Computed values

- Nb on top of InGaP2(110): r2SCAN with HSE06 band edges (remark: this method failed a lab check: a barrier's change between two contacts on one III–V crystal; this method failed a lab check: a barrier's change between two nitrides or other such compounds on Si or Ge) n-type SBH 0.86 eV, p-type SBH 0.88 eV
- TiN(001) on PbO(001) (litharge structure): r2SCAN+rVV10 with HSE06 band edges n-type SBH 0.10 eV
- monolayer PbI2 contacted by W(110): r2SCAN+rVV10 with HSE06 band edges (remark: the sheet didn't stay whole; this method failed a lab check: a barrier's change between two contacts, against spectra) n-type SBH 1.235 eV
- tetragonal NbAs(001) on monoclinic HfZrO4(001) [ferroelectric hafnia (100)]: r2SCAN+rVV10 with HSE06 band edges (remark: this method failed a lab check: a barrier's change between two metals on one substrate) n-type SBH 1.72 eV, p-type SBH 3.98 eV
- TaN(10-10) (P-62m) on cubic AlAs(110): r2SCAN+rVV10 with HSE06 band edges (remark: this method failed a lab check: a barrier's change between two metals on one substrate) n-type SBH 0.75 eV, p-type SBH 1.23 eV
- hexagonal Hf(0001) on cubic InAs(111)A: r2SCAN+rVV10 with HSE06 band edges (remark: this method failed a lab check: a barrier's change between two metals on one substrate) n-type SBH 0.14 eV, p-type SBH 0.13 eV
- YCu2 on top of InGaP2(001): r2SCAN with HSE06 band edges (remark: this method failed its lab check) n-type SBH 0.32 eV, p-type SBH 1.41 eV
- amorphous Ti0.7Hf0.3O2 gate dielectric on Si: r2SCAN with hybrid band edges (remark: a learned potential made the glass; this method failed its lab check) ΔEc (Ti0.7Hf0.3O2 minus Si) 0.347 eV
- tetragonal TaAs(103) on monoclinic Bi2In4S9(100): r2SCAN+rVV10 with HSE06 band edges (remark: this method failed a lab check: a barrier's change between two metals on one substrate) n-type SBH 0.11 eV
- hexagonal VB2(10-11) on orthorhombic ZnSb(001): r2SCAN+rVV10 with HSE06 band edges (remark: this method failed a lab check: a barrier's change between two metals on one substrate) n-type SBH 0.25 eV, p-type SBH 0.32 eV
- amorphous TiO2 on SiGe: r2SCAN with hybrid band edges (remark: a learned potential made the glass; this method failed its lab check) ΔEc (TiO2 minus SiGe) 0.587 eV
- amorphous Ti0.8Si0.2O2 gate dielectric on GaN: r2SCAN with hybrid band edges (remark: a learned potential made the glass; this method failed a lab check: barrier for electrons) ΔEc (Ti0.8Si0.2O2 minus GaN) 1.045 eV
- amorphous Al0.9Zn0.1O1.45 gate dielectric on 4H-SiC: r2SCAN with hybrid band edges (remark: a learned potential made the glass; this method failed a lab check: barrier for electrons) ΔEc (Al0.9Zn0.1O1.45 minus 4H-SiC) 0.499 eV
- Ru on top of Ga2AsSb(110): r2SCAN with HSE06 band edges (remark: this method failed a lab check: a barrier's change between two contacts on one III–V crystal; this method failed a lab check: a barrier's change between two nitrides or other such compounds on Si or Ge) n-type SBH -0.04 eV
- orthorhombic Y3Ge4(001) on hexagonal CaAgAs(10-10): r2SCAN+rVV10 with HSE06 band edges (remark: this method failed a lab check: a barrier's change between two metals on one substrate) n-type SBH 0.06 eV, p-type SBH 0.00 eV
- In(101)/Si3N4(10−10) (α-silicon nitride type): r2SCAN+rVV10 with HSE06 band edges n-type SBH 3.51 eV
- monolayer Bi2Se3 contacted by Cr(110): r2SCAN+rVV10 with HSE06 band edges (remark: the sheet didn't stay whole; this method failed a lab check: a barrier's change between two contacts, against spectra) n-type SBH -0.70 eV
- Fd-3m LiZn(100) on Pbca PdSe2(001): r2SCAN+rVV10 with HSE06 band edges (remark: this method failed a lab check: a barrier's change between two metals on one substrate) n-type SBH 0.41 eV
- L12 ScRh3(100) on monoclinic B4C(010): r2SCAN+rVV10 with HSE06 band edges (remark: this method failed a lab check: a barrier's change between two metals on one substrate) n-type SBH 2.66 eV, p-type SBH 1.13 eV
- Nb2AlC on top of InGaP2(001): r2SCAN with HSE06 band edges (remark: this method failed its lab check) n-type SBH 0.47 eV
- CuAu-type NbIr(100) on tetragonal BiOF(001): r2SCAN+rVV10 with HSE06 band edges (remark: this method failed a lab check: a barrier's change between two metals on one substrate) n-type SBH 2.14 eV
- monolayer PbI2 on Sn(100): r2SCAN+rVV10 with HSE06 band edges (remark: this method failed a lab check: a barrier's change between two contacts, against spectra) n-type SBH -0.183 eV
- Pnma FeB(001) on F-43m AlP(110): r2SCAN+rVV10 with HSE06 band edges (remark: this method failed a lab check: a barrier's change between two metals on one substrate) n-type SBH 0.99 eV, p-type SBH 1.27 eV
- Cu(111)/berlinite-structured AlPO4(10−12): r2SCAN+rVV10 with HSE06 band edges n-type SBH 3.16 eV
- Cu3Au(111)/orthorhombic perovskite-structured LaInO3(010): r2SCAN+rVV10 with HSE06 band edges n-type SBH 2.19 eV
- monolayer BiOI contacted by 1T-TaSe2: r2SCAN+rVV10 with HSE06 band edges (remark: this method failed a lab check: a barrier's change between two contacts, against spectra) n-type SBH 0.10 eV, p-type SBH 1.843 eV
- Pt on In2AsP(001): r2SCAN with HSE06 band edges (remark: this method failed a lab check: a barrier's change between two contacts on one III–V crystal; this method failed a lab check: a barrier's change between two nitrides or other such compounds on Si or Ge) n-type SBH -0.01 eV, p-type SBH 0.77 eV
- hexagonal CuS(0001) on hexagonal Al5C3N(0001): r2SCAN+rVV10 with HSE06 band edges (remark: this method failed a lab check: a barrier's change between two metals on one substrate) n-type SBH 1.77 eV, p-type SBH 0.53 eV
- monolayer Bi2Te3 on VTe2: r2SCAN+rVV10 with HSE06 band edges (remark: this method failed a lab check: a barrier's change between two contacts, against spectra) n-type SBH -0.332 eV, p-type SBH 0.77 eV
- Rh(001)/Si3N4(10−10) (α-silicon nitride type): r2SCAN+rVV10 with HSE06 band edges n-type SBH 4.26 eV
- monolayer Bi2Te3 contacted by TiN(100): r2SCAN+rVV10 with HSE06 band edges (remark: this method failed a lab check: a barrier's change between two contacts, against spectra) n-type SBH -1.112 eV, p-type SBH 1.55 eV
- hexagonal Ta4AlC3(0001) on tetragonal TlInSe2(100): r2SCAN+rVV10 with HSE06 band edges (remark: this method failed a lab check: a barrier's change between two metals on one substrate) n-type SBH 0.23 eV